Simulation summary

- magnesium at the [11̄0] tilt Σ3 (112) symmetric coincidence-site-lattice grain boundary in BCC Mo, one solute atom per 0.73 nm²: PBEsol (remark: the same calculation in r2SCAN missed its lab check) ΔE_seg for the most stable segregation site, bulk Mo substitutional reference (negative = attractive) 0.02 eV